Computed values

Within rev-vdW-DF2, the reaction Ru(tmm)(CO)3* → Ru(CO)3* + tmm* on Al/Ru-terminated RuAl(110) (tmm: trimethylenemethane) (remark: DFT didn't follow the whole path) is found to have a r(Ru···C) of the scissile bond in the transition structure of 2.21 angstrom, a TS imaginary mode frequency with a frozen slab (absolute value) of 45 cm-1, a net Bader charge on the adsorbate in the activated complex of -1.89 e and a ZPE correction to the forward barrier of -0.09 eV.
Within rev-vdW-DF2, the reaction Ru(Me-amd)2(CO)2* → Ru(Me-amd)2(CO)* + CO* on Ru(0001) precovered with 5.0 CH3 per nm² (1.59 nm² cell, Me-amd: N,N'-dimethylacetamidinate) is found to have a r(Ru···C) of the scissile bond in the transition structure of 2.51 angstrom, a TS imaginary mode frequency with a frozen slab (absolute value) of 175 cm-1, a net Bader charge on the adsorbate in the activated complex of -0.94 e and a ZPE correction to the forward barrier of -0.04 eV.